DFT results

We ran r2SCAN on SrZrNbIr$_{2}$ [I$\bar{4}$m2] and found that its reflectance at 450 nm is 43 %, its reflectance at 550 nm is 40 %, its reflectance at 633 nm is 42 % and its reflectance at 650 nm is 42 %. When CaRuGe$_{3}$ [I4mm] is calculated with r2SCAN, the minimum Ru–Ge interatomic distance is 2.35 Å and the minimum Ca–Ge interatomic distance is 3.21 Å. We ran r2SCAN on Pd$_{6}$SbAs$_{2}$ [C2/m] and found that its average Bader volume per Pd atom is 16.3 Å³, its average Bader volume per Sb atom is 18.4 Å³ and its average Bader volume per As atom is 15.7 Å³. We ran r2SCAN on SrPbZn2F8 [I-4] and found that its average net Bader charge per Sr atom is 1.74 e, its average net Bader charge per Pb atom is 1.65 e, its average net Bader charge per Zn atom is 1.49 e and its average net Bader charge per F atom is -0.79 e. When YTa$_{6}$C$_{3}$S$_{6}$ [C2/m] is calculated with r2SCAN, the average net Bader charge per Y atom is 2.02 e, the average net Bader charge per Ta atom is 1.84 e, the average net Bader charge per C atom is -2.04 e and the average net Bader charge per S atom is -1.16 e. When Y$_{2}$Ga$_{3}$Al$_{3}$ [R$\bar{3}$m] is calculated with r2SCAN, the computed band gap is 0.00 eV. When BaMgGeSe4 [P21/m] is calculated with r²SCAN+rVV10, the hull distance is 94 meV per atom, the cohesive energy is 3.91 eV atom⁻¹ and the theoretical density is 4.75 g/cm³. We ran r2SCAN on Ti2Au3Zn3 [R3m] and found that its average net Bader charge per Ti atom is 1.49 e, its average net Bader charge per Au atom is -1.16 e and its average net Bader charge per Zn atom is 0.17 e.